DD-r²SCAN gives phosphorus at the selenium position in zinc-blende ZnSe [F-43m] (in its lowest form at each charge) (remark: not checked against measurements) a relaxation volume (charge +1, Fermi level at the valence band top) of 15.4 Å³, a relaxation volume (charge +1, Fermi level at the conduction band bottom) of 26.6 Å³, a slope of the formation energy with tensile biaxial strain in the (001) plane (charge +1, Fermi level at the valence band top, minimum over orientations) of -95 meV/%, a slope of the formation energy with tensile biaxial strain in the (001) plane (charge +1, Fermi level at the valence band top, maximum over orientations) of 31 meV/%, a slope of the formation energy with tensile strain under uniaxial stress along [110] (charge +1, Fermi level at the valence band top, minimum over orientations) of -54 meV/% and a slope of the formation energy with tensile strain under uniaxial stress along [110] (charge +1, Fermi level at the valence band top, maximum over orientations) of 44 meV/%.
DFT-PBEsol gives the band of the C-H stretch of CH3 bonded to N (mixed with the symmetric C-H stretch of CH3 bonded to Si; 2 modes per cell) at the reacting site after the step SiMe3(NMe2) → SiMe3* + NMe2* on bare Cu(111) (0.9 nm² cell) (remark: not checked against measurements; the product may have lower forms) an infrared intensity (per cell, field normal to the surface) of 40 km/mol.
DD-PBE0 on HSE06 geometries gives technetium at the titanium position in tetragonal strontium titanium oxide (charge +1, spin 1, about C1 symmetry, nucleus: Ti with 6 O at 1.89 to 2.01 Å, 3.91 Å from the atom with the most spin) (remark: some of the distortion may be the host's own) a net spin on the atom (in its Voronoi cell) of 0.017 electrons.
LAK on r²SCAN geometries gives c-Ge (Fd-3m) at a substitutional Be doping level of 6.8×10²⁰ cm⁻³ (atomic fraction 1.56%) (periodic array of neutral dopants, at the undoped r2SCAN lattice, no spin-orbit coupling, conduction band edge taken at L) (remark: not checked against measurements) an energy of the conduction valley at Γ relative to the band edge (undoped host) of 0.032 eV, a change on doping in the energy of the conduction valley at Γ relative to the band edge of 0.043 eV, an energy of the conduction valley at 0.81 of the way from Γ to X relative to the band edge (undoped host) of 0.301 eV and a change on doping in the energy of the conduction valley at 0.81 of the way from Γ to X relative to the band edge of -0.010 eV.
rev-vdW-DF2 predicts that the reaction Zr(cyclo[C(CH2)CHCHCHCH])* → Zr* + cyclo[C(CH2)CHCHCHCH]* on Al-terminated D023-ZrAl3(110) (remark: this method missed its lab check; a much lower path may exist) has an activation barrier from the adsorbed reactant of 2.56 eV.
As measured, Co (phase not stated) has a work function of 5 eV (clean surface in vacuum). r²SCAN+rVV10 on rescaled PBEsol geometries gives the (10-12) surface of Co [P63/mmc] (unreconstructed, terrace ending in a close pair of planes, vicinal to (10-11), second lowest-energy edge termination in PBEsol, whose least coordinated atom is Co with 7 neighbours) (remark: not checked against measurements) a work function of 4.60 eV.
RPBE predicts that diffusion of the pair of substitutional S and a vacancy on Si sites along the coincidence interface of tetragonal MoSi2(110) with Ti(0001) (matched at 4:9 surface cells, rotated by 0.1°, Ti strained by 2.8% and 2.5%) (remark: the same calculation in r2SCAN missed its lab check; an idealized interface) has a migration barrier (along [-111]) of 3.17 eV, a migration barrier (in the plane, perpendicular to [-111]) of 3.17 eV, a migration barrier in the easiest direction minus the bulk's of 2.12 eV and a migration barrier in the easiest direction minus the bulk's, plus the segregation energy of -0.04 eV.
r²SCAN+rVV10//rev-vdW-DF2 gives the reaction HF* → F* + H* on Si-terminated PtSi(011) (axes b < a < c) precovered with 5.7 F per nm² (1.58 nm² cell) (remark: the same calculation in rev-vdW-DF2 missed its lab check on clean surfaces' barriers; the surface itself rearranges; the layer rearranges into a lower form than its reference; an adsorbed state may be short-lived; counts from the reactant's rearranged layer; the top may be too high, as its layer is in a higher form than the reactant's) a reverse activation barrier from the separately adsorbed products of 1.77 eV.
DFT-r2SCAN predicts that V2AlC (vanadium aluminium carbide) [P63/mmc] (MAX-phase structure, in tension along [2-1-10], other stresses relaxed) (remark: run without spin, though a magnetic state lies lower at the highest stress; past the first instability in r2SCAN) has a stiffness of the softest long-wavelength acoustic wave (at 20% tensile strain) of -111.6 GPa.
PBEsol on HSE06 geometries predicts that iron at the hafnium position in zircon-type hafnium orthosilicate (charge -1, spin 5/2, about D2d symmetry, nucleus: Fe with 8 O at 2.07 to 2.32 Å, part of the defect and with the most spin) has a net spin on the atom (in its Voronoi cell) of 4.115 electrons.
r²SCAN on r²SCAN+rVV10 geometries gives a surface W atom (bonded to 10 W, and to C of the adsorbate; 0.1 Å above the adsorbate-free surface's top heavy atom; one of 2 alike) beside intact adsorbed hexafluorobutadiene on clean W(110) surface (coverage 0.88 per nm²) (remark: at best metastable, as a reacted form is lower) a Bader charge of W (ground state) of 0.30 e, a Bader charge of W (with the core hole, counting its charge) of -0.31 e and a range of the initial-state W 4f7/2 shifts over the like atoms (highest less lowest) of 0.06 eV.
DFT-r2SCAN predicts that an extra La atom in amorphous Ni55W45 (relaxed from the largest voids, mean over sites) (remark: not checked against measurements; a learned potential made the glass) has a solution energy (against bulk La) of 2.14 eV and a solution energy at the easiest hop's saddle (against bulk La) of 4.56 eV.
LC-ωPBE-D3(BJ)/SMD//B3LYP-D4 predicts that the aqueous cleavage of the Ge-O bond of Ge(OH)2F-OSiH3 (a cluster model of SiGe's oxide) by OH⁻ (3 further explicit waters, etchant at 1 mol/L, associative path) (remark: this method missed its lab check) has a Gibbs energy of the first intermediate relative to the separated reactants (adduct, 25 °C) of 2.0 kJ/mol, a Gibbs energy of the second transition state relative to the separated reactants (H transfer, 25 °C) of 11.1 kJ/mol, a Gibbs energy of the second intermediate relative to the separated reactants (adduct, 25 °C) of 8.6 kJ/mol, a Gibbs energy of the third intermediate relative to the separated reactants (adduct, 25 °C) of -55.4 kJ/mol and a Gibbs energy of the fourth transition state relative to the separated reactants (Ge-O breaks, 25 °C) of -5.6 kJ/mol.
PBEsol on HSE06 geometries gives a defect pair of magnesium at the silicon position and silicon on the carbon site in 4H-carborundum [P63mc] (4H polytype, charge +3, spin 1/2, on the quasi-cubic site of C and the quasi-cubic site of Si, about Cs symmetry, nucleus: Mg with 3 C at 2.15 to 2.52 Å and 3 Si at 2.37 to 2.39 Å, part of the defect, 2.37 Å from the atom with the most spin) a net spin on the atom (in its Voronoi cell) of 0.121 electrons.
DFT-HSE06 predicts that near-interface O vacancy in Al2O3/Al0.25Ga0.75N(0001) (0.8 Å into the amorphous Al2O3 from interface 1, the Ga face, (0001), of Al0.25Ga0.75N against Al2O3, at a site bonded to 2 Al + 1 Ga) (remark: one site in one model; a metastable level; this method missed its lab check; includes rebonding) has a vertical level above valence band of Al0.25Ga0.75N (charge +1 to 0) of 3.52 eV, a relaxation energy after the vertical transition (charge +1 to 0) of 1.48 eV, a vertical level above valence band of Al0.25Ga0.75N (charge 0 to +1) of 0.41 eV, a relaxation energy after the vertical transition (charge 0 to +1) of 1.63 eV and a mass-weighted displacement ΔQ between the charge states (+1/0) of 5.9 amu^½ Å.
HSE06 at r²SCAN's lattice predicts that a defect pair of interstitial hydrogen and interstitial hydrogen in wurtzite beryllia [P63mc] (charge 0, C3v symmetry, local vibrational mode: the highest of 3, mainly a stretch of H-H) has a harmonic wavenumber of 4843 cm-1.
HSE06 on r²SCAN+rVV10 geometries gives B3-type BeO with Zn at 33.3% cation-site occupancy (stress-free, one quasi-random Be32Zn16O48 cell) (remark: not checked against measurements) an energy relative to the wurtzite phase of 3.0 meV per formula unit.
B2GP-PLYP-D3(BJ)//ωB97X-D3(BJ) predicts that the gas-phase dissociative ionization e⁻ + GeF(hmds) → GeF + hmds⁺ (rearranged) + 2 e⁻ (hmds: bis(trimethylsilyl)amido) (remark: not checked against measurements) has a thermochemical threshold energy at 0 K of 9.74 eV.
HISS gives an O vacancy near the interface of amorphous HfO2 on amorphous Al2O3 (1.9 Å into the amorphous HfO2 from interface 1, total charge +2, reaction: H in the O vacancy + H on a nearby anion → the vacancy + H2) (remark: one path at one site in one model; the vacancy has moved by the end; the reactants have a lower arrangement; not checked against measurements) a reaction energy (final less initial state) of -1.91 eV.
DD-PBE0 on HSE06 geometries gives a defect pair of nitrogen at the oxygen position and a vacancy on the indium sublattice in bixbyite indium sesquioxide (charge +1, spin 1/2, on the In site with 6 O at a mean 2.19 Å, about C1 symmetry, nucleus: O with 1 N at 1.36 Å and 2 In at 2.30 to 2.33 Å, 1.36 Å from the atom with the most spin, mean of 2 alike) (remark: this charge is never the stable one) an isotropic ¹⁷O hyperfine coupling a of -13.3 MHz, an axial ¹⁷O hyperfine coupling b (A∥ = a + 2b) of -21.6 MHz, a quadrupole coupling eQVzz/h of ¹⁷O of -11.1 MHz and a net spin on the atom (in its Voronoi cell) of 0.118 electrons.
RPBE gives diffusion of the interstitial F along the coincidence interface of tetragonal MoSi2(110) with β-Si3N4(0001) (matched at 3:1 surface cells, rotated by 29.9°, Si3N4 strained by 3.1% and 2.8%) (remark: the same calculation in r2SCAN missed its lab check; an idealized interface; some host atoms leave their sites in the lowest form) a segregation energy from the same defect in bulk MoSi2 (negative if bound) of -4.73 eV.
DD-r²SCAN predicts that a defect pair of fluorine at the nitrogen position and manganese at the gallium position in α-gallium(III) nitride (net spin 4 μB at charge 0 and 5 μB at charge -1) (remark: one charge is never the lowest (negative U); may be a broken-symmetry spin state; it has rearranged away from the named sites; such values missed their lab check) has a vertical photoionization energy (electron release from charge -1) of 1.82 eV and a vertical emission energy if radiative (hole capture at charge -1) of 1.87 eV.
r²SCAN-D4/SMD//B3LYP-D4 with no outer waters predicts that the aqueous conversion of [Ce(C2O4)2(OH)(H2O)2]²⁻ (distorted capped trigonal prismatic, doublet, ligand bound by 4 carboxyl O) to [Ce(C2O4)2(OH)]²⁻ (trigonal bipyramidal, doublet, ligand bound by 4 carboxyl O) (balanced by liquid water; ligand, in any protonation state: oxalate) (remark: not checked against measurements; Ce's f orbital was held fixed, which can move it by several kJ/mol) has a standard Gibbs energy change at 25 °C of 0.3 kJ/mol.
r²SCAN+rVV10//rev-vdW-DF2 gives the reaction Ir(CH2CHCHCH2)(Cp)* + O* → Ir(CH2CHCHCH2)* + cyclo[CH(O)CHCHCHCH]* on Ir(100) (remark: the same calculation in rev-vdW-DF2 missed its lab check; the path may rise further; only an estimate, as no saddle converged) an activation barrier from the separately adsorbed reactants of 0.32 eV.